DFT results

interstitial O near the interface of amorphous Al2O3 on amorphous InGa3Zn2O8, 1.6 Å into the amorphous InGa3Zn2O8 from interface 2, bonded to 1 O at charge +2, bonded to 2 Ga + 1 Zn at charge -2
functional: TASK
remark: one site in one model; the glass itself may hold the carrier; includes a wider rearrangement of the stack; the same calculation in HSE06 missed its lab check
thermodynamic transition level ε(0/-2) relative to the valence band maximum of amorphous InGa3Zn2O8: 0.79 eV

a-HfO2/a-InGa3Zn2O8 interface with a nearby oxygen vacancy, within non-crystalline InGa3Zn2O8, 1.4 Å from interface no. 1
functional: TASK
remark: one site in one model; a metastable level in HSE06; the glass itself may hold the carrier; includes a wider rearrangement of the stack; the same calculation in HSE06 missed its lab check
thermodynamic transition level ε(+1/0) relative to the valence band maximum of amorphous InGa3Zn2O8: 1.84 eV